Simulation summary

[r²SCAN broken-symmetry total energies] NV⁻ in 3C-SiC, 1.1% ¹³C and 3.7% ²⁹Si: zero-spin state above the triplet = 0.20 eV